Calculated properties

| Compound | Symmetry | System | Theory | Remark | Result |
|---|---|---|---|---|---|
| Nb2Ir2GaSb | I-42d | Ge on Sb's site | r²SCAN with HSE06 band edges | - | acceptor level (-1/0) above E<sub>v</sub> 0.01 eV; acceptor level (-1/0) below E<sub>c</sub> 0.97 eV |
| Co<sub>3</sub>CdN (cobalt cadmium nitride) | Pm-3m | (1 1 1) surface, outermost layer half a plane of N, subsurface Co<sub>3</sub>Cd | r2SCAN | - | surface energy σ 1.54 J/m2 |
| SrAs<sub>2</sub>O<sub>6</sub> | P-31m | Sr self-interstitial | r²SCAN with HSE06 band edges | further charges may be stable | full width at half maximum of the emission band at 300 K for hole capture at charge 0 0.68 eV |
| cubic magnesium dioxide | - | vacant Mg site, in equilibrium with the phases into which the crystal would decompose | r²SCAN with HSE06 band edges | further charges may be stable | formation energy at the VBM for charge state +1 1.95 eV; formation energy at the VBM for charge state 0 3.02 eV; formation energy at the VBM for charge state -1 4.83 eV; formation energy at the VBM for charge state -2 7.30 eV |